Simulation summary

Q: What does PBE give for Ru$_3$PtNi$_8$ in #12 (remark: doubtful: it includes the strain energy of another functional's geometry)?
A: The enthalpy of formation is 0.15 eV/atom.

Task: estimate the PBEsol result for In2AlSb3 in C222.
Answer: enthalpy of formation -0.08 eV/atom

Task: estimate the PBE+D3(BJ) result for Bi$_3$GaBr$_3$ in #221 (remark: doubtful: it includes the strain energy of another functional's geometry).
Answer: enthalpy of formation -0.30 eV/atom

Task: estimate the MACE-MPA-0 (machine-learned potential) result for FeCoMnNi in #47.
Answer: enthalpy of formation -0.03 eV/atom

Q: What does SevenNet-l3i5 (machine-learned potential) give for PtCdPb in #111?
A: The enthalpy of formation is -0.23 eV/atom.

Task: estimate the PBE result for NbN in Fm-3m (remark: doubtful: it includes the strain energy of another functional's geometry).
Answer: enthalpy of formation -0.99 eV/atom
Experiment gives NbN (phase not stated) a formation enthalpy of -1.2304 eV/atom (298 K).

Task: estimate the PBE result for Si3C2Ge in P63mc.
Answer: enthalpy of formation 0.23 eV/atom

Task: estimate the rev-vdW-DF2 result for TaSnS$_2$Se$_2$ in #156.
Answer: enthalpy of formation -0.65 eV/atom

Q: What does PBE give for PdNi$_3$Ti$_2$Si$_2$ in #25?
A: The enthalpy of formation is -0.59 eV/atom.

Q: What does PBEsol give for YTaPt2 in Amm2?
A: The enthalpy of formation is -0.75 eV/atom.

Task: estimate the MACE-MPA-0 (machine-learned potential) result for Sr$_2$HfLaO$_6$ in #225.
Answer: enthalpy of formation -3.03 eV/atom

Task: estimate the PBEsol result for pyrite-type TiO$_2$.
Answer: enthalpy of formation -2.91 eV/atom
In the lab, TiO2 (phase not stated) shows a formation enthalpy of -944 kJ/mol (298 K).